Simulation summary

According to DFT-r2SCAN, the Hf_Al-N_O associate in rhombohedral lanthanum aluminium oxide (charge 0, C1 symmetry, local vibrational mode: the only one found about its light atoms, an asymmetric Al-N-Hf stretch) (remark: the structure changed as it relaxed) has a mode kinetic energy fraction on the defect N of 0.77, a normalized kinetic energy distribution (KED) weight in the mode for a neighboring Al atom 1.86 Å away from the defect's N of 0.04 and an angle of the mode eigenvector to the crystallographic c axis at the defect's nitrogen atom of 56 °. According to r2SCAN+rVV10, the etch step (*Si)2SiI2 + I(g) → (*Si)SiI3 + *Si• (I• breaking the Si-Si back bond; once the site has reacted with 1 HI) on Si(111), with one H on each top Si atom (1.15 nm² cell) (remark: not checked against measurements; without the halogen atom's spin-orbit coupling) has an E_ads of the reactant prior to reaction (more negative = stronger binding) of -0.64 eV. According to r2SCAN with half a core hole, an O atom (of a hydroxyl; neighbours Ga at 1.93 Å (which has 5 O), Ga at 1.94 Å (4 O); H at 0.970 Å; 0.97 Å from the defect) at interstitial H (charge +1; as a hydroxyl; nearest metals Ga at 2.5 Å, Ga at 2.5 Å, Zn at 2.9 Å, In at 3.0 Å and In at 3.9 Å) in amorphous phase of In-Ga-Zn-O with 1:2:1 cation stoichiometry (1 eV smearing, energy calibration from the experimental ZnO peak position) (remark: such values missed their lab check; a learned potential made the glass) has an O K-edge XANES onset energy at σ = 0.25 Mb of 534.66 eV, a centroid energy of the O K-edge absorption spectrum between 528 and 548 eV of 540.26 eV, an E_peak (O K-edge XAS, peak 1 of 2) of 536.5 eV and an energy of the 2nd of 2 peaks in the O K-edge XANES of 539.5 eV. According to DFT-r2SCAN, an O atom (bonded to 1 In and 3 Zn; 2.66 Å from the defect) at an O vacancy with one H 2.6 Å away (charge +1; as H on metal; the missing O was bonded to 1 In and 3 Zn; the metals nearest to the vacant site are Zn at 2.4 Å, Zn at 2.6 Å, Zn at 2.7 Å, In at 2.9 Å and Zn at 3.1 Å) in amorphous In-Zn oxide (In:Zn = 1:5) (remark: not checked against measurements; a learned potential made the glass; includes a lasting rearrangement of the glass; without the cell's charged background, about 0.2 eV higher per unit of positive charge; with the core hole its sign may differ) has an initial-state O 1s core-level shift (CLS) from the mean O binding energy in the defect-free film of 0.02 eV and an O 1s binding energy shift without final-state effects, relative to the same atom in the absence of the defect of 0.04 eV.